1. BaCaH2N2 [I41md]: r²SCAN (remark: doubtful: the cell and its end members may not have kept one structure) BaHN–CaHN mixing energy (I4mm endmembers as reference) 65.78 meV/atom